{"formula": "hexagonal ScPdGa", "sg": "P-6m2", "case": "neutral scandium vacancy defect (VSc), 36-atom cell", "xc": "HSE06", "density of states N(E) averaged over approximately EF ± 0.4 eV [states/eV per atom]": 0.455}
{"formula": "rhombohedral Fe3AlGe (10-11) surface", "sg": "R-3m", "case": "12.6 Å film", "xc": "HSE06", "density of states N(E) averaged over approximately EF ± 0.2 eV [states/eV per atom]": 0.362, "spin polarization near the Fermi level [%]": -7.08, "largest local spin magnetic moment μ_spin [Bohr magnetons]": 2.860}
{"formula": "FeCo4", "sg": "I4/m", "case": "(100) surface, 9.4 Å film", "xc": "EAM (force field)", "surface formation energy [J/m²]": 2.1}
{"formula": "tetragonal MnRh5In4", "sg": "P4/mmm", "xc": "PBEsol", "C13 [GPa]": 160.1, "C33 [GPa]": 221.4, "C44 [GPa]": 96.39, "largest local spin magnetic moment μ_spin [Bohr magnetons]": 3.768, "Poisson's ratio from the Hill-averaged bulk and shear moduli": 0.340, "vL (polycrystal) [km s⁻¹]": 4.918}